DFT results

Q: What does DFT (r2SCAN) give for Sc2Hf2O7 (C2/m)?
A: The direction-averaged hole mass m_h (harmonic mean) is 2.010 m0.

Task: estimate the DFT (r2SCAN) result for SrPbP (P4/nmm) (at 4.5 GPa) (remark: without LO-TO splitting).
Answer: highest phonon wavenumber at q = 0 (without LO–TO splitting) 349 cm-1

Task: estimate the LAK result for BiHgRbCl6 (No. 149).
Answer: CBM effective mass 1.00 m0

Task: estimate the DFT-LDA result for VAu4 (I4/mmm) (+3% biaxial strain in the (001) plane).
Answer: average DOS within approximately ±0.2 eV of the Fermi level 0.632 states/eV per atom, strain energy per atom 12.30 meV per atom and ⟨σ_∥⟩ (tension positive) 3.749 GPa